## H1 I1 V1 (P6₃/mmc), external pressure of 4 GPa
PBEsol results
density of states N(E) averaged over approximately EF ± 0.2 eV: 1.118 states/eV per atom
spin polarisation near the Fermi level: 100 %
maximum local spin moment: 2.707 μB